First-principles data

wurtzite AlN (P63mc), Mg on Al's site next to a vacancy of Al, net spin 2 μB at charge -2 and 1 μB at charge -3 | HISS (remark: the pair isn't bound at some charges; such barriers missed their lab check, and real ones can be far lower) | Marcus barrier height for electron trapping at the defect with charge -2: 1.50 eV | Marcus barrier for valence-band hole capture by the -3 charge state: 1.75 eV
splitting of the silicon model compound SiH2(SiH3)-SiH3 at the Si-Si bond by the HF2⁻ anion in water, 4 extra explicit H2O, [etchant] = 1 M, associative pathway | ωB97M-V/SMD//B3LYP-D4 (remark: this method missed its lab check; the change with temperature is unreliable) | effective activation Gibbs energy at 80 °C (maximum rise above the lowest preceding minimum, reactants included): 113.9 kJ mol⁻¹ | base-10 logarithm of the per-bond Eyring rate in s⁻¹ at 80 °C and an etchant concentration of 1 mol L⁻¹: -4.0
amorphous In-Ga-Zn-O (In:Ga:Zn = 1:2:1), O atom (of a hydroxyl; neighbours Ga at 1.84 Å (which has 4 O), Zn at 2.11 Å (5 O); H at 0.989 Å; 0.99 Å from the defect) at an O vacancy holding two H (charge +2; as one H on metal and a hydroxyl; the missing O was bonded to 2 Ga and 1 Zn; nearest metals Ga at 1.7 Å, Zn at 2.1 Å, Ga at 2.9 Å, Ga at 3.1 Å and Zn at 3.3 Å) | LAK on r²SCAN geometries (remark: such values missed their lab check; a learned potential made the glass; includes a lasting rearrangement of the glass) | NQCC C_Q for ¹⁷O: 5.68 MHz | electric field gradient asymmetry parameter: 0.84
Y,H-codoped polar orthorhombic ZrO2 (Pca2₁) with Y on 6.25% of cation sites and H on 3.12% of anion sites, relaxed lattice parameters and positions (zero stress), one Zr30Y2O62H2 SQS, no configurational averaging | r²SCAN+rVV10 | CN_eff(H): 3.0 | average length of bonds to H: 2.160 angstrom
diamond cubic Si (Fd-3m), interstitial C, net spin 1 μB at charge +1 and 0 μB at charge 0 | r²SCAN + one-dimensional multiphonon theory with HSE06 coupling (remark: other routes probably dominate; such values missed their lab check badly, and real capture can be far faster) | direct multiphonon electron capture cross-section at 300 K, charge state +1: 2.1e-21 cm²
amorphous In-Ga oxide (In:Ga = 2:1), metal atom (of those within 4 Å) whose 1s level changes most at an O vacancy (charge +2) | LAK ΔSCF on r²SCAN geometries (remark: not checked against measurements; a learned potential made the glass; some sites aren't minima in HSE06; some sites include a lasting rearrangement of the glass) | 1σ spread of the Ga 2p core-level binding-energy shift over 14 sites where that atom is Ga: 0.27 eV
c-diindium trioxide, point defect Re_{In}, on In bonded to 6 O at 2.19 Å on average, magnetization 1 μB per cell at charge +3 and 2 μB per cell at charge +2 | DD-r²SCAN + one-dimensional multiphonon theory with HSE06 coupling (remark: from an extrapolated curve; such values missed their lab check badly, and real capture can be far faster) | direct multiphonon electron capture cross-section at 300 K, charge state +3: 5.9e-15 cm²
SiH3Cl(ads) → SiH2Cl(ads) + H(ads) on MoSi2(112) (tetragonal, Si termination, Mo precoverage 19.4 nm⁻²), simulation cell of 1.24 nm² in the surface plane | harmonic transition-state theory on r²SCAN+rVV10//rev-vdW-DF2 (remark: the same calculation in rev-vdW-DF2 missed its lab check on clean surfaces' barriers; an adsorbed state may be short-lived; it may split as it lands; the path may rise further; only an estimate, as no saddle converged) | base-10 logarithm of the forward reaction rate constant in s⁻¹ at 200 °C: 10.1 | base-10 logarithm of the forward reaction rate constant in s⁻¹ at 300 °C: 10.6 | base-10 logarithm of the forward reaction rate constant in s⁻¹ at 400 °C: 10.9
unsupported (111) thin film of fluorite-structured CeO2 (Fm-3m) with 6 cation layers, 1×2, bare, 1 Hf for Ce per cell (102 Å²), dopants in the cation layer just beneath the outermost one | r²SCAN on r²SCAN+rVV10 geometries (remark: not checked against measurements) | solution energy (taking up monoclinic HfO2 and giving off fluorite CeO2): 0.747 eV per Hf | ΔE_vac(doped) − ΔE_vac(undoped) with ΔE_vac taken as dopant-side face minus far face: 0.00 eV
antipolar orthorhombic (Pbca) Hf0.5Zr0.5O2 co-doped with 6.25 cat.% La and 3.12 cat.% W, relaxed lattice parameters and positions (zero stress), one Zr15Hf14La2WO64 SQS, no configurational averaging | DFT (LDA) (remark: not checked against measurements) | energy difference from the polar Pca2_1 phase, E − E(Pca2_1): -16.4 meV per formula unit
ordinary C–C bond in the vicinity of the interface of SiO2 with the polar surfaces of 4H-SiC (model 4), 1.1 Å into the 4H-SiC from interface 1, the Si face, (0001), of 4H-SiC against SiO2, total charge 0, reaction: C-C + H2S → C-SH + H-C | hybrid DFT (HSE06) (remark: one path at one site in one model; an end point may not be fully relaxed; more than one step, with one saddle converged; not checked against measurements) | energy barrier from the initial state to the transition state: 3.13 eV
CH3CHCH* on Al/Cu-terminated θ-CuAl2(101) | r²SCAN+rVV10//rev-vdW-DF2 (remark: the same calculation in rev-vdW-DF2 missed its lab check) | reaction energy of formation from gaseous CH4 and gaseous H2: 2.60 eV
bare TiSi2 (001) substrate (C54 phase), C atom (bonded to 3 H and N; C-N 1.47 Å; one of 4 alike) of intact adsorbed Sn(NMe2)4, θ = 0.64 nm⁻² | RPBE ΔSCF on r²SCAN+rVV10 geometries (remark: its lab check passed, but had no case like this; the thin slab distorts; the surface is metastable, as it has a lower form; partly dissociated, with a bond stretched by over 18%; at best metastable, as a reacted form is lower) | BE(C 1s) relative to the Fermi edge with single-line experimental calibration: 285.40 eV
amorphous In-Ga-Zn-O (In:Ga:Zn = 10:1:1), O atom (bonded to 3 In; 3.53 Å from the defect) at an O vacancy with one H 2.7 Å away (charge -1; as H on metal; the missing O was bonded to 3 In; the metals nearest to the vacant site are Ga at 1.6 Å, In at 2.1 Å, In at 2.1 Å, In at 2.2 Å and In at 3.9 Å) | DFT (r2SCAN) (remark: not checked against measurements; a learned potential made the glass; it may ionize in a larger cell; metals trap two of the electrons, and in HSE06 such forms are almost never as stable as charge +1; without the cell's charged background, about 0.2 eV higher per unit of positive charge; with the core hole its sign may differ) | initial-state O 1s core-level shift (CLS) from the mean O binding energy in the defect-free film: -0.66 eV | initial-state O 1s core-level shift (CLS) from the same atom's binding energy in the pristine structure: 0.06 eV
monoclinic gallium sesquioxide, Li_{Ga}-Cl_{O} associate, charge 0, spin 1/2, on the Ga site with 4 O at a mean 1.84 Å and the O site with 3 Ga at a mean 1.91 Å, about C1 symmetry, nucleus: Ga with 4 O at 1.83 to 1.86 Å, 3.22 Å from the atom with the most spin | DD-PBE0 on HSE06 geometries (remark: the isotropic part lacks core polarization) | isotropic hyperfine parameter a(⁶⁹Ga): -18.0 MHz | anisotropic part (A∥ − a_iso)/2 of the ⁶⁹Ga hyperfine interaction: 0.57 MHz
bare cubic zinc-blende ZnS(110), etch step CCl4(g) → CCl3 (near the surface, with no covalent bond to it) + Cl (on 1 Zn), where the CCl3 is held as a cation (CCl4 breaking its C-Cl bond), lateral cell area of 1.22 nm² | RPBE//r²SCAN+rVV10 (remark: not checked against measurements) | adsorption energy before reaction (negative if bound): 0.41 eV | reaction energy from the separated reactants to the product: 1.31 eV